DFT results

Task: estimate the DFT (PBEsol) result for hexagonal Ta₅N₆ in P6₃/mcm (biaxial ε_∥ = +4.5%, (101̄0) plane).
Answer: calculated band gap E_g 0.0 eV

Task: estimate the DFT (PBEsol) result for tetragonal Ba₂HfPbO₆ in P4/mmm.
Answer: B_0 145 GPa